## CuSbTe<sub>2</sub> in Cmmm, #65
DFT (r2SCAN) results
formation energy: 0.10 eV per atom